When BeAg₂I₃Br (space group Cm) is calculated with PBEsol, the lowest optical phonon frequency at Γ (imaginary shown as negative) is 28.73 1/cm, the mean clamped-ion dielectric constant is 4.573 and the direction-averaged n(0) is 2.139.
When AlVO4 (space group P2/c) is calculated with mBJ, the theoretical E_g (direct) is 2.295 eV.
When CaMg₆Sc (space group P6̄m2) is calculated with WC, the density of states within about 0.2 eV of the Fermi energy is 0.820 states/eV per atom.
We ran r2SCAN on Cs₂SeSO₅ (space group P1) and found that its static ε_r is 6.
When Na2InNbO4 (space group I-42m) is calculated with r2SCAN+D3(BJ), the m_e* is 0.60 mₑ.
When Nb₃Cu (space group Cmmm) is calculated with r2SCAN, the electron-phonon resistivity at 300 K is 21 μΩ cm.
When Pt₂AuCu (space group P4/mmm) is calculated with EAM (force field) (remark: without LO-TO splitting), the highest Γ-point phonon frequency is 188 1/cm.
When Cd₃SbBrCl₂ (space group Pm) is calculated with MACE-MPA-0 (machine-learned potential), the compression modulus is 12 GPa.
When Ga4PN3 (space group R3m) is calculated with PBEsol, the theoretical VBM–CBM gap is 0.0 eV.
We ran MACE-MPA-0 (machine-learned potential) on BaSr₃Bi₂O (space group Immm) and found that its compression modulus is 37 GPa.
We ran AM05+U+SOC on MnHg3Se4 (space group P-42m) and found that its net spin moment is 0.0 μB/atom.
When BaCaAg₂As₂ (space group P3̄m1) is calculated with r2SCAN+SOC (remark: doubtful: the gap is so narrow that the bands may be inverted), the m_e* is 0.03 mₑ.